{"compound": "clean (101) face of TiO2 in the anatase structure", "system": "O atom (bonded to Ru, and to Ti of the surface; one of 2 alike) of intact adsorbed RuO4, coverage 0.86 × 10¹⁴ cm⁻²", "method": "r2SCAN on r2SCAN+rVV10 geometries", "Bader charge of O (ground state) [e]": -0.63}
{"compound": "perovskite SrHfO3 with 2 Nd for Sr and 1 Sr vacancy in 8 formula units", "system": "lowest arrangement found, stress-free, space group Pm, pseudocubic axes a ≤ b ≤ c, single domain at 0 K and fixed strain", "method": "DFT-LDA", "remark": "not checked against measurements", "permittivity between fields of ±1 MV/cm (along a)": 26.3, "polarization induced by 1 MV/cm (along a, in the stiffer sense) [μC/cm²]": 2.23, "energy density stored at 1 MV/cm (along a, in the stiffer sense) [J/cm³]": 1.11, "polarization induced by 1 MV/cm (along a, in the softer sense) [μC/cm²]": 2.26, "energy density stored at 1 MV/cm (along a, in the softer sense) [J/cm³]": 1.12}
{"compound": "Se-for-anion substituted Pca21 HfO2, 1.56% of the anion sites", "system": "cell and ions relaxed to zero stress, Hf32O63Se cell, single-domain state, 1 along the long axis, 3 along P measured from the fluorite phase", "method": "r2SCAN meta-GGA", "remark": "not checked against measurements", "elastic constant C44 [GPa]": 91, "elastic constant C55 [GPa]": 89, "elastic constant C66 [GPa]": 130}
{"compound": "the reaction CpH* → (Cp)* + H* on Mo/Si-terminated tetragonal MoSi2(110)", "method": "r2SCAN+rVV10//rev-vdW-DF2", "remark": "not checked against measurements", "reaction energy (each species adsorbed separately) [eV]": 0.48}